Simulation summary

1. Ta_Ni substitution at the Σ3 (111)[1-10] STGB in CsCl-type NiAl, solute concentration per unit boundary area: 7.04 nm⁻²: DFT (r2SCAN) (remark: the solute changed the boundary's structure) nearest-neighbor Ta-Ni distance (shortest) 2.60 Å, nearest-neighbor Ta-Al distance (shortest) 2.74 Å, Bader partial charge on the Ta solute 0.60 e, Δδ_n (normal expansion, relative to clean GB) 0.46 Å